Computed values

crystal & symmetry & theory & mean Bader basin volume (Ce) [Å³] & mean Bader basin volume (Ti) [Å³] & mean Bader basin volume (Si) [Å³] & mean Bader basin volume (O) [Å³] \\
\hline
Ce2Ti2SiO9 & C2/m & r2SCAN+U & 17.6 & 6.8 & 2.7 & 13.4 \\